Calculations on Zn2NiSeO6 in C2/c with Boltzmann equation in r2SCAN+U (remark: without scattering by spins) yield a ratio of the lattice thermal conductivity in r2SCAN+U at 300 K in the best direction to that in the worst of 1.5, a lattice thermal conductivity in r2SCAN+U at 300 K in the worst direction of 8.82 W/(m K) and a mean lattice thermal conductivity at 300 K by the Boltzmann equation in r2SCAN+U of 11.41 W/(m K).